DFT results

HSE06 gives Rb₂AuBr₃Cl in Amm2, orthorhombic a formation energy of -1.23 eV/atom.
mBEEF gives HfTiCu in I4mm, tetragonal a formation energy of -0.15 eV/atom.